formula & space group & case & theory & remark & result \\
\hline
Al2Mo4CN & P-31m, #162 & in the unit cell of Ta4Al2CN & r²SCAN & - & electronic DOS in a window of about ±0.4 eV centered on the Fermi energy 0.733 states/eV per atom \\
W12AlNb2 & I4/m, #87 & shear strain of +4.5% between the [110] and [001] directions & PBEsol & - & electronic DOS in a window of about ±0.4 eV centered on the Fermi energy 0.559 states/eV per atom; E_strain 12.28 meV per atom; stress in shear 5.544 GPa \\
NbTa4CrB6 & P2/m, #10 & - & OFR2 & - & electronic DOS in a window of about ±0.4 eV centered on the Fermi energy 0.297 states/eV per atom \\
Mn2Ge & P63/mmc, #194 & FM & r²SCAN & - & electronic DOS in a window of about ±0.4 eV centered on the Fermi energy 0.538 states/eV per atom; spin polarisation of the electronic states near the Fermi level -11.11 %; maximum site-projected spin moment 2.999 Bohr magnetons \\
Ni2FeMg5O8 & P4/mmm, #123 & - & PBEsol & not the ground state & electronic DOS in a window of about ±0.4 eV centered on the Fermi energy 0.378 states/eV per atom; spin polarisation of the electronic states near the Fermi level -59.80 %; polycrystalline shear modulus in the Voigt-Reuss-Hill approximation 94.31 GPa; Young's modulus E in the Hill approximation 235.0 GPa; elastic stiffness constant C11 254.3 GPa; elastic stiffness constant C12 97.75 GPa \\
Sc8ZrC6 & R-3 & at 1.5 GPa & HSE06 & - & electronic DOS in a window of about ±0.4 eV centered on the Fermi energy 0.309 states/eV per atom \\
AlCuAu2Te4 & Aem2, #39 & external pressure of 1 GPa & rMS-RPBEl & - & electronic DOS in a window of about ±0.4 eV centered on the Fermi energy 0.511 states/eV per atom \\
Co2NpSi2 & I4/mmm, #139 & - & rMS-RPBEl & doubtful & electronic DOS in a window of about ±0.4 eV centered on the Fermi energy 1.414 states/eV per atom; spin polarisation of the electronic states near the Fermi level 65.14 %; maximum site-projected spin moment 3.288 Bohr magnetons \\
NbVO4 & Cmm2, #35 & 120° spin spiral & LDA & - & electronic DOS in a window of about ±0.4 eV centered on the Fermi energy 0.642 states/eV per atom; maximum site-projected spin moment 1.108 Bohr magnetons; energy with respect to the calculation started from parallel spins 42.89 meV per V atom \\
Cr5B3 & I4/mcm, #140 & - & r²SCAN & - & electronic DOS in a window of about ±0.4 eV centered on the Fermi energy 0.748 states/eV per atom \\
Ni3NbGe2 & P63/mmc, #194 & - & MS2 & - & electronic DOS in a window of about ±0.4 eV centered on the Fermi energy 0.611 states/eV per atom \\
Ti3TaSe6Te2 & P-6m2, #187 & in the unit cell of TaMo3Se6Te2 & r2SCAN+D3(BJ) & - & electronic DOS in a window of about ±0.4 eV centered on the Fermi energy 0.500 states/eV per atom \\
ZnCa & Cmcm, #63 & - & optB88-vdW & - & electronic DOS in a window of about ±0.4 eV centered on the Fermi energy 0.782 states/eV per atom \\
Cu2TiO4 & Fd-3m & - & r²SCAN & - & electronic DOS in a window of about ±0.4 eV centered on the Fermi energy 0.591 states/eV per atom; spin polarisation of the electronic states near the Fermi level -99.56 %; maximum site-projected spin moment 0.654 Bohr magnetons \\
NbSe2 & P63/mmc, #194 & -3% equibiaxial strain in (0001) & v2-sregTM & - & electronic DOS in a window of about ±0.4 eV centered on the Fermi energy 0.583 states/eV per atom \\
Bi2CoLa4 & P21/m, #11 & - & HSE06 & - & electronic DOS in a window of about ±0.4 eV centered on the Fermi energy 0.590 states/eV per atom; ΔE (vs. I4/mmm phase) 54.25 meV per atom \\
Mg2NbZr3C2 & P-3m1, #164 & P3m1 atomic arrangement with 0% mixed pairs & HSE03 & - & electronic DOS in a window of about ±0.4 eV centered on the Fermi energy 0.560 states/eV per atom \\
ZnAu2O4 & Fd-3m, #227 & - & PBEsol & doubtful: a missing or small moment may come from starting with too little spin, or none & electronic DOS in a window of about ±0.4 eV centered on the Fermi energy 1.057 states/eV per atom \\
Pd8SbP2 & C2/m, #12 & -1.5% equibiaxial strain in (100) & LDA & - & electronic DOS in a window of about ±0.4 eV centered on the Fermi energy 0.380 states/eV per atom \\
Rh10SiGe5 & Pm & - & PBEsol & - & electronic DOS in a window of about ±0.4 eV centered on the Fermi energy 0.525 states/eV per atom \\
Re2W2S7Te & Pm, #6 & - & vdW-DF3-opt1 & - & electronic DOS in a window of about ±0.4 eV centered on the Fermi energy 0.463 states/eV per atom \\
Au2GaTe3 & Cc & - & LDA & - & electronic DOS in a window of about ±0.4 eV centered on the Fermi energy 0.377 states/eV per atom \\
AuUSb2 & P4/nmm, #129 & +2% equibiaxial strain in (001) & SOGGA & - & electronic DOS in a window of about ±0.4 eV centered on the Fermi energy 1.696 states/eV per atom; maximum site-projected spin moment 2.184 Bohr magnetons \\
Si9C7 & P3m1, #156 & external pressure of 4 GPa & r2SCAN+rVV10 & - & electronic DOS in a window of about ±0.4 eV centered on the Fermi energy 0.187 states/eV per atom \\
ordered Ge1.25Si1.75C & Pm, #6 & external pressure of 5 GPa & r²SCAN & - & electronic DOS in a window of about ±0.4 eV centered on the Fermi energy 0.074 states/eV per atom \\
ordered AlSb0.5As0.5 & P-6m2, #187 & - & AM05 & - & electronic DOS in a window of about ±0.4 eV centered on the Fermi energy 0.329 states/eV per atom \\
SnVO4 & I41md, #109 & AFM ↑↑↓↓ & PBEsol & - & electronic DOS in a window of about ±0.4 eV centered on the Fermi energy 0.411 states/eV per atom; maximum site-projected spin moment 0.901 Bohr magnetons; energy with respect to the calculation started from parallel spins 47.97 meV per V atom \\
Hf4CN2 & P-1, #2 & - & HSE06 & - & electronic DOS in a window of about ±0.4 eV centered on the Fermi energy 0.229 states/eV per atom \\
NbC & Immm, #71 & - & LDA & - & electronic DOS in a window of about ±0.4 eV centered on the Fermi energy 0.373 states/eV per atom \\
Ca2CoNi3 & C2/m & on the lattice of Ca2CoPt3 & LDA & - & electronic DOS in a window of about ±0.4 eV centered on the Fermi energy 1.246 states/eV per atom; maximum site-projected spin moment 1.327 Bohr magnetons \\
Hf6NO & P-3, #147 & +2% equibiaxial strain in (0001) & r²SCAN & - & electronic DOS in a window of about ±0.4 eV centered on the Fermi energy 0.512 states/eV per atom; average in-plane stress (σ_xx + σ_yy)/2 (tensile > 0) 5.738 GPa \\
CuCoO4 & I41md, #109 & external pressure of 8 GPa & LDA & - & electronic DOS in a window of about ±0.4 eV centered on the Fermi energy 0.762 states/eV per atom; spin polarisation of the electronic states near the Fermi level -7.62 %; maximum site-projected spin moment 0.826 Bohr magnetons \\